Simulation summary

α-cristobalite SiO2(101) with 4.9 single silanols per nm², band of the O-H stretch of weakly hydrogen-bonded OH bonded to Si (one mode per cell) at the reacting site before the step O-MoCl4* + H2O → O-MoCl3(OH)* + HCl (earlier: MoCl5 binds at O-H and loses Cl as HCl), 1.6 nm² cell by PBEsol -> mean length of the stretching bonds 0.985 Å
β-Si3N4(0001) functionalized with NH2 at 6.0/nm² and NH at 6.0/nm², band of the Si-N stretch of NH2 bonded to Si (mixed with the motion of the slab's own bonds; the lower in wavenumber of 2 such; one mode per cell) at the reacting site before the step N-H* + N-Hf(NH2)3* → (N)2Hf(NH2)2* + NH3 (earlier: HfCl4 binds at N-H and loses Cl as HCl, then NH3 replaces the grafted group's Cl with NH2, releasing HCl (three times)), 1.5 nm² cell by PBEsol -> mean length of the stretching bonds 1.754 Å